GGA-PBEsol run on SbRh3 (Pm-3m) finished: atomic volume = 14.9 Å³ per atom
MS-PBEl run on C3Pb2Si (P3m1, trigonal) finished: DOS within ~0.4 eV of EF = 0.112 states/eV per atom
MACE-MPA-0 (machine-learned potential) run on AuO2Y (R-3m, rhombohedral) (remark: without LO-TO splitting) finished: highest phonon wavenumber at q = 0 (without LO–TO splitting) = 620 cm^-1
r²SCAN run on GeMg2Mn2Si (Imma, orthorhombic) (remark: not the ground state) finished: enthalpy of formation = -0.24 eV atom⁻¹
HSEsol run on B2NRh2Sr (I4/mmm, tetragonal), pressurized to 2.5 GPa (remark: without LO-TO splitting) finished: highest phonon wavenumber at q = 0 (without LO–TO splitting) = 1222 cm^-1
GGA-PBEsol run on AgBa2CuGe6 (Amm2, orthorhombic) finished: polycrystalline longitudinal sound velocity = 4.186 km s⁻¹, polycrystalline transverse sound velocity = 2.399 km s⁻¹, ΘD (elastic) = 286.0 K
r²SCAN run on Cd4Se2Te3Zn (R3m, rhombohedral) (remark: without LO-TO splitting) finished: highest phonon wavenumber at q = 0 (without LO–TO splitting) = 195 cm^-1
rev-vdW-DF2 run on CoS6V2 (C2/m, monoclinic), cell parameters taken from MnV2S6 finished: magnetization M = 0.06 μB per atom